Computed values

[PBEsol+U] YNiO3 [R-3c, no. 167]: computed band-gap energy = 0.00 eV
[AM05] zinc-blende CdSe [F-43m, no. 216], (110) biaxial strain, ε = -1.2%: computed band-gap energy = 0.51 eV; vs measured: unstrained CdSe (sphalerite, F-43m): band gap 1.7 eV (300 K, direct)